Computed values

Ti2Nb3Mo2 (C2/m) by r2SCAN meta-GGA => Ti 3d PDOS at EF (states/eV/Ti atom) 1.26, Nb 4d PDOS at EF (states/eV/Nb atom) 1.01, Mo 4d PDOS at EF (states/eV/Mo atom) 0.61
Au2Ga2Sn (P63/mmc) by r2SCAN meta-GGA => Au 5d PDOS at EF (states/eV/Au atom) 0.098, Ga 4s PDOS at EF (states/eV/Ga atom) 0.12, Ga 4p PDOS at EF (states/eV/Ga atom) 0.28, Sn 5s PDOS at EF (states/eV/Sn atom) 0.091, Sn 5p PDOS at EF (states/eV/Sn atom) 0.33
La2Fe3 (#164) by r2SCAN+rVV10 => La 5d PDOS at EF (states/eV/La atom) 0.74, La 4f PDOS at EF (states/eV/La atom) 0.081, Fe 3d PDOS at EF (states/eV/Fe atom) 0.74
6H-perovskite Ba3LaIr2O9 by r2SCAN meta-GGA => Ba 5d PDOS at EF (states/eV/Ba atom) 0.046, La 5d PDOS at EF (states/eV/La atom) 0.023, La 4f PDOS at EF (states/eV/La atom) 0.026, Ir 5d PDOS at EF (states/eV/Ir atom) 1.09, O 2p PDOS at EF (states/eV/O atom) 0.22